Simulation summary

A neutral Se atom on Ge's site in H-terminated Ge(001)-(2×1) (1.28 nm² cell) was studied in HSE06-D3(BJ)//r2SCAN+rVV10 (remark: r2SCAN+rVV10 missed its lab check; its electronic state is in doubt), where its surface segregation energy from atomic layer 9 to atomic layer 1 (top layer = 1), with the site's H displaced to the gas as ½ H2, negative if favourable equals -1.32 eV.